Simulation summary

compound, symmetry, system, theory, result
Ca2VO4, Fd-3m, -, PBEsol+SOC, mean density of states in a window of roughly ±0.4 eV centred on EF 0.429 states/eV per atom; largest on-site spin moment 0.902 μ_B; maximum absolute site-resolved orbital moment m_orb 0.028 μ_B
LaScIn2O6, R-3, under uniaxial strain of -1.6% in the [11-20] direction, r2SCAN, strain energy Es 2.212 meV/atom; tension-positive uniaxial stress -2.902 GPa
Sr3Ca3Ga4As8, C2, -, r2SCAN, mean atomic volume 25.7 Å³ per atom
ScSbSe, P4/nmm, under uniaxial strain of +3% in the [001] direction, r2SCAN, mean atomic volume 24.9 Å³ per atom
Y2Cu2Ga, Cmmm, -, HSEsol, wavenumber of the lowest-lying optical phonon at the Brillouin zone centre (negative if imaginary) 85.48 cm^-1
SrYZn4, Immm, -, LDA, mean density of states in a window of roughly ±0.2 eV centred on EF 0.763 states/eV per atom
CoBi2O6, P-31m, "uniaxial [0001] strain of +2.4%, laterally clamped", r2SCAN, wavenumber of the lowest-lying optical phonon at the Brillouin zone centre (negative if imaginary) 37.78 cm^-1
Ba3Ca3Sr2Ta4O18, P-6, -, r2SCAN, density 6.064 g/cm³; average distance from each atom to its closest neighbor 2.097 Å; unit cell dimension a 5.875 Å; lattice parameter c 15.75 Å; mean separation ⟨d⟩ between barium and its 6 closest neighbors 2.750 Å; mean separation ⟨d⟩ between calcium and its 6 closest neighbors 2.511 Å